Calculations on the reaction O-H* + InCp → O-In* + CpH (InCp = (cyclopentadienyl)indium) on amorphous SiO₂ with 4.1 OH/nm² (surface cell area 1.45 nm²) with r2SCAN+rVV10 (remark: one patch of a glass that a learned potential made; the slab has a lower form) yield a zero-point correction to the activation energy measured from the separated reactants of -0.13 eV.
Calculations on the reaction Si-C + H2 → Si-H + H-C of one molecule with one Si-C bond in Si₃₆N₂₂C₂₈H₅₄ model of a-SiCN:H at 39 at% H (one typical site, d(Si–C) = 1.85 Å, ∠Si–C–X = 106°, 110° and 116° to this bond, attacked Si coordination 1 H + 1 N + 2 C, leaving C coordination 1 H + 3 Si) with r2SCAN+rVV10 (remark: the glass is a bond-switching model; other bonds change too) yield a ZPE correction to the barrier measured from the separated reactants (free gas and empty glass) of 0.13 eV.
With r2SCAN+rVV10, we obtain for the reaction Si-N + HBr → Si-Br + H-N of one molecule with one Si-N bond in non-crystalline Si₂N₂O (one representative 1.75 Å bond, attacked Si coordinated by 2 O and 2 N, leaving N by 3 Si at 131° and 132° to that bond) (remark: a learned potential made the glass; rough, as the saddle's unstable mode wasn't resolved) a ZPE correction to the barrier measured from the separated reactants (free gas and empty glass) of 0.11 eV.
With r2SCAN+rVV10, we obtain for the reaction Si-O + H2S → Si-SH + H-O of one molecule with one Si-O bond in organosilicate glass (SiCOH) with two methyl groups to three Si (modelled as Si27C18O45H54) (at one 1.63 Å bond picked for a low transition state, with the attacked Si bonded to 3 O and 1 C, and the leaving O to 2 Si at an angle of 140° to the bond) (remark: the glass is a bond-switching model; rough, as the saddle's unstable mode wasn't resolved) a ZPE correction to the barrier measured from the separated reactants (free gas and empty glass) of 0.11 eV.